| Compound | Symmetry | System | Functional | Remark | Result |
|---|---|---|---|---|---|
| α-cristobalite SiO₂(101) surface with 2.4 OSi(CH3)3 and 2.4 OH groups per nm² | - | O atom (in C3H6O; bonded to C, and to Si of the surface) of reacted acetone (turned into C4H9O (with CH3 from the slab, on Si)), adsorbed at an areal density of 0.61/nm² | r2SCAN ΔSCF on r2SCAN+rVV10 geometries | its lab check passed, but had no case like this; one of several forms of this termination; other products may be lower | core-level O 1s binding energy (from the vacuum level of the adsorbate-free surface, calibrated to one measured line) 536.27 eV; core-level O 1s binding-energy shift (relative to the substrate's own line) -0.99 eV; initial-state part of the O 1s shift (relative to the substrate's own line) -0.76 eV; final-state (screening) part of the O 1s shift (relative to the substrate's own line) -0.23 eV |
| O segregant at the Σ3 (112)[11̄0] STGB in bcc Mo | - | most stable solute configuration, Γ = 1/0.73 atoms/nm² | DFT (r2SCAN) | - | shortest O-Mo distance from the solute 2.03 Å; Bader charge of the O solute -1.29 e; Voronoi volume of the O solute 9.7 Å³ |
| amorphous InGaZnO4 | - | O atom (bonded to 1 In, 1 Ga and 2 Zn at 1.83 to 2.28 Å), defect-free, quenched sample 2 | HSE06 on r2SCAN geometries | such values missed their lab check; a learned potential made the glass | quadrupole coupling C_Q of ¹⁷O 2.20 MHz |
| gas-phase reaction e + Co(OH)₂ → OH⁺ + Co(OH) + 2e | - | - | B2GP-PLYP-D3(BJ)//ωB97X-D3(BJ) | not checked against measurements | thermochemical threshold energy at 0 K 17.43 eV |
| scandium-doped Hf₀.₅Zr₀.₅O₂, monoclinic P21/c polymorph, 18.8% cation-site substitution, 4.69% of O sites vacant as compensation | - | σ = 0, single SQS configuration, Hf₁₃Zr₁₃Sc₆O₆₁ | hybrid DFT (HSE06) | not checked against measurements | shortest edge of the pseudocubic cell 5.148 Å; middle edge of the pseudocubic cell 5.149 Å; longest edge of the pseudocubic cell 5.293 Å |
| the reaction CH2C* → CH2* + C* on Pt(111) | - | - | rev-vdW-DF2 | this method missed its lab check | activation barrier from the adsorbed reactant 2.04 eV |
| CoCp2 adsorbed on bare RuAl(110) | - | 1.00 intact molecules per nm² | vdW-DF2 | the same calculation in r2SCAN+rVV10 missed its lab check; partly dissociated, with a bond stretched by over 18%; at best metastable, as a reacted form is lower in r2SCAN+rVV10 | adsorption energy (negative if bound) -1.01 eV |
| Nb₅Ba₂O₉ | P4/mmm | after r2SCAN structural relaxation | r2SCAN+SOC | - | product ρλ of resistivity and mean free path (constant mean free path, along a) 21.5 ×10⁻¹⁶ Ω m²; product ρλ of resistivity and mean free path (constant mean free path, along c) 165 ×10⁻¹⁶ Ω m²; product ρλ of resistivity and mean free path (constant mean free path, from the conductivity's mean over directions) 30.3 ×10⁻¹⁶ Ω m² |
| amorphous oxide of Ga and Zn in the atomic ratio 2:1 | - | Ga atom (bonded to 4 O; 2.37 Å from the defect) at interstitial H (charge -1; as a hydroxyl; nearest metals Ga at 2.4 Å, Zn at 2.4 Å, Ga at 2.7 Å, Ga at 2.9 Å and Ga at 2.9 Å) | HSE06 on r2SCAN geometries | such values missed their lab check; a learned potential made the glass; metals trap two of the electrons, and in HSE06 such forms are almost never as stable as charge +1; includes a lasting rearrangement of the glass | quadrupole coupling C_Q of ⁷¹Ga 17.2 MHz |
| adsorbed acacH on Ru(101̄5) | - | Hacac: acetylacetone (enol) | RPBE//rev-vdW-DF2 | the same calculation in rev-vdW-DF2 missed its lab check on binding energies | harmonic free energy of adsorption at 10 Pa (200 °C) 0.62 eV; harmonic free energy of adsorption at 10 Pa (300 °C) 0.92 eV; harmonic free energy of adsorption at 10 Pa (400 °C) 1.20 eV |
| beta-Si₃N₄ | - | Cd_Si, spin state with total moment 1 μB for defect charge +1 and 2 μB for defect charge 0 | DFT (r2SCAN) | the spin is unsure; one charge would lose its carrier to a band; this method missed its lab check | transition level above valence band (+1/0) -0.66 eV; transition level below conduction band (+1/0) 5.65 eV |
| amorphous In-Ga oxide (In:Ga = 1:2) | - | Ga atom (bonded to 4 O; 3.59 Å from the defect) at an O vacancy holding two H (charge +2; as one H on metal and a hydroxyl; the missing O was bonded to 4 Ga; nearest metals Ga at 1.8 Å, Ga at 2.0 Å, Ga at 2.2 Å, Ga at 2.2 Å and Ga at 3.3 Å) | DFT (r2SCAN) | not checked against measurements; a learned potential made the glass; without the cell's charged background, about 0.2 eV higher per unit of positive charge; with the core hole its sign may differ | initial-state Ga 1s binding-energy shift (relative to its element's mean in the defect-free film) -0.14 eV; initial-state Ga 1s binding-energy shift (relative to the same atom without the defect) 0.29 eV |
| trigonal YOF | - | Pᵢ, growth conditions chosen to minimise the dopant's formation energy, P chemical potential 0 eV referenced to the element | r2SCAN with HSE06 band edges | a lower state may be missing; an unsure finite-size correction; not checked against measurements | formation energy with Fermi level at valence band top (charge +3) -4.93 eV; formation energy with Fermi level in mid gap 5.03 eV |
| Σ21 (111) twist grain boundary in fluorite NiSi2 | - | - | DFT (r2SCAN) | - | radius of the largest interstitial hole, to the nearest nucleus 2.33 Å |
| Ir | Fm3̄m | Cᵢ, most stable position, C coordination: 6 Ir | DFT (r2SCAN) | - | shortest C-Ir distance 2.03 Å; distance of C from the nearest ideal Ir site 1.93 Å |
| cyclo-CH(SiCl₃)CHCHCHCH_ads at the Co/Si-terminated CoSi(100) surface | - | - | rev-vdW-DF2 | this method missed its lab check on binding energies | harmonic free energy of adsorption at 10 Pa (200 °C) -0.13 eV; harmonic free energy of adsorption at 10 Pa (300 °C) 0.17 eV; harmonic free energy of adsorption at 10 Pa (400 °C) 0.46 eV |